First-principles data

formula; case; theory; remark; BE(O 1s) relative to E_vac of the surface prior to adsorption (single-line experimental calibration) [eV]; O 1s CLS relative to the substrate component [eV]; O 1s XPS shift due to initial-state effects, measured from the substrate's own peak [eV]; O 1s core-level shift from the substrate line (final-state part only) [eV]
hydroxylated m-HfO2(-111) with 2.3 terminal OH, 2.3 bridging OH and 2.3 H2O per nm²; "surface O atom (bonded to 3 Hf, and to Si of the adsorbate; 1.4 Å below the adsorbate-free surface's top heavy atom) beside reacted SiCl4 (split into Cl3Si (on Hf and O) and Cl (with no bond to the surface)), coverage 0.76 per nm²"; r2SCAN ΔSCF on r2SCAN+rVV10 geometries; "its lab check passed, but had no case like this; other products may be lower"; 535.42; 0.68; 0.44; 0.24